Calculated properties

rev-vdW-DF2 run on one W atom filling a monovacancy 2.2 Å beneath the Ti(0001) surface (remark: magnetic, but relaxed without spin) finished: height of W relative to the top atomic plane of the clean surface = -2.34 Å, off-center displacement of W = 0.25 Å, shortest d(W–Ti) = 2.63 Å, Bader net atomic charge Q(W) = -2.12 e, largest host-lattice atomic displacement u_max = 0.30 Å
rev-vdW-DF2 run on W in place of one N atom in the top plane of the N-terminated ε-TaN(10-11) surface, W relaxes off the site finished: height of W relative to the top atomic plane of the clean surface = 0.68 Å, off-center displacement of W = 1.16 Å, shortest d(W–N) = 2.21 Å, shortest d(W–Ta) = 2.52 Å, Bader net atomic charge Q(W) = -0.32 e, largest host-lattice atomic displacement u_max = 0.17 Å
rev-vdW-DF2 run on one substitutional tungsten atom on the molybdenum sublattice 4.6 Å beneath the Mo/Si-terminated (110) facet of tetragonal-phase MoSi2 finished: height of W relative to the top atomic plane of the clean surface = -4.55 Å, off-center displacement of W = 0.01 Å, shortest d(W–Si) = 2.61 Å, Bader net atomic charge Q(W) = 0.06 e, largest host-lattice atomic displacement u_max = 0.02 Å
rev-vdW-DF2 run on W_Cu in the outermost atomic layer of Cu(110) (remark: magnetic, but relaxed without spin) finished: height of W relative to the top atomic plane of the clean surface = 0.04 Å, off-center displacement of W = 0.04 Å, shortest d(W–Cu) = 2.50 Å, Bader net atomic charge Q(W) = 0.38 e, largest host-lattice atomic displacement u_max = 0.05 Å
rev-vdW-DF2 run on one W atom filling a monovacancy 1.2 Å beneath the Rh(110) surface finished: height of W relative to the top atomic plane of the clean surface = -1.15 Å, off-center displacement of W = 0.05 Å, shortest d(W–Rh) = 2.58 Å, Bader net atomic charge Q(W) = 1.07 e, largest host-lattice atomic displacement u_max = 0.06 Å
rev-vdW-DF2 run on W_Si defect in the terminating Si plane of the C54 TiSi2(111) surface, axes a < b < c (remark: the clean surface is partly reconstructed) finished: height of W relative to the top atomic plane of the clean surface = -0.06 Å, off-center displacement of W = 0.22 Å, shortest d(W–Si) = 2.39 Å, shortest d(W–Ti) = 2.49 Å, Bader net atomic charge Q(W) = -0.54 e, largest host-lattice atomic displacement u_max = 0.23 Å
rev-vdW-DF2 run on one tungsten atom replacing aluminum in the outermost plane of the aluminum-terminated (110) face of gamma-TiAl, indices of the four-atom cell finished: height of W relative to the top atomic plane of the clean surface = -0.08 Å, off-center displacement of W = 0.08 Å, shortest d(W–Ti) = 2.60 Å, shortest d(W–Al) = 2.67 Å, Bader net atomic charge Q(W) = -1.43 e, largest host-lattice atomic displacement u_max = 0.17 Å
rev-vdW-DF2 run on W_Pd in the outermost atomic layer of Pd(100) finished: height of W relative to the top atomic plane of the clean surface = -0.27 Å, off-center displacement of W = 0.27 Å, shortest d(W–Pd) = 2.57 Å, Bader net atomic charge Q(W) = 1.11 e, largest host-lattice atomic displacement u_max = 0.25 Å
rev-vdW-DF2 run on one W atom filling a monovacancy 3.0 Å beneath the Ru(10-10) surface finished: height of W relative to the top atomic plane of the clean surface = -2.99 Å, off-center displacement of W = 0.02 Å, shortest d(W–Ru) = 2.65 Å, Bader net atomic charge Q(W) = 0.85 e, largest host-lattice atomic displacement u_max = 0.03 Å
rev-vdW-DF2 run on MnP-type RhSi(011) slab in which one Rh atom 0.8 Å below the Si-terminated surface is replaced by W, axes b < a < c finished: height of W relative to the top atomic plane of the clean surface = -0.78 Å, off-center displacement of W = 0.06 Å, shortest d(W–Si) = 2.46 Å, shortest d(W–Rh) = 2.80 Å, Bader net atomic charge Q(W) = 0.30 e, largest host-lattice atomic displacement u_max = 0.19 Å
rev-vdW-DF2 run on single W_Al defect in the first atomic layer of RhAl(110) (Al/Rh termination) finished: height of W relative to the top atomic plane of the clean surface = -0.10 Å, off-center displacement of W = 0.10 Å, shortest d(W–Rh) = 2.58 Å, shortest d(W–Al) = 3.00 Å, Bader net atomic charge Q(W) = 0.73 e, largest host-lattice atomic displacement u_max = 0.11 Å
rev-vdW-DF2 run on W_Ir defect 0.8 Å beneath the Si-terminated (011) surface of IrSi, axes b < a < c finished: height of W relative to the top atomic plane of the clean surface = -0.85 Å, off-center displacement of W = 0.24 Å, shortest d(W–Si) = 2.49 Å, shortest d(W–Ir) = 2.63 Å, Bader net atomic charge Q(W) = 0.60 e, largest host-lattice atomic displacement u_max = 0.40 Å
rev-vdW-DF2 run on substitutional W at the Al site 2.2 Å below the Al/Ir-terminated IrAl(110) surface finished: height of W relative to the top atomic plane of the clean surface = -2.08 Å, off-center displacement of W = 0.17 Å, shortest d(W–Ir) = 2.48 Å, shortest d(W–Al) = 3.00 Å, Bader net atomic charge Q(W) = 1.17 e, largest host-lattice atomic displacement u_max = 0.13 Å
rev-vdW-DF2 run on substitutional W on one Si site 4.2 Å below the Si-terminated TaSi2(10-12) surface finished: height of W relative to the top atomic plane of the clean surface = -3.96 Å, off-center displacement of W = 0.25 Å, shortest d(W–Si) = 2.59 Å, shortest d(W–Ta) = 2.63 Å, Bader net atomic charge Q(W) = -0.10 e, largest host-lattice atomic displacement u_max = 0.23 Å
rev-vdW-DF2 run on W_Zr defect 4.3 Å beneath the Si-terminated (021) surface of ZrSi2, axes c < a < b finished: height of W relative to the top atomic plane of the clean surface = -4.41 Å, off-center displacement of W = 0.14 Å, shortest d(W–Si) = 2.64 Å, Bader net atomic charge Q(W) = 0.29 e, largest host-lattice atomic displacement u_max = 0.15 Å
rev-vdW-DF2 run on W in place of one Si atom 4.2 Å below the Ru/Si-terminated CsCl-type RuSi(110) surface finished: height of W relative to the top atomic plane of the clean surface = -4.14 Å, off-center displacement of W = 0.08 Å, shortest d(W–Ru) = 2.51 Å, shortest d(W–Si) = 2.94 Å, Bader net atomic charge Q(W) = 0.96 e, largest host-lattice atomic displacement u_max = 0.14 Å